Compound & Symmetry & Case & Theory & Remark & Result \\
\hline
Ba₆TeSe₂S₃ & C2/m & evaluated at temperature T = 600 K & r²SCAN+rVV10 & - & lattice thermal conductivity 1.7 W/(m K); isotopically pure lattice thermal conductivity 1.7 W/(m K); lattice thermal conductivity in 100 nm grains 1.3 W/(m K); lattice thermal diffusivity 1.5 mm²/s; isochoric heat capacity 1.16 MJ/(m³ K); heat capacity weighted anharmonic linewidth percent of frequency 4.7 \\
zinc-blende MgSe & - & - & r²SCAN+rVV10 and r²SCAN & signs depend on the cell's orientation & piezoelectric stress coefficient (e14) 0.24 C/m² \\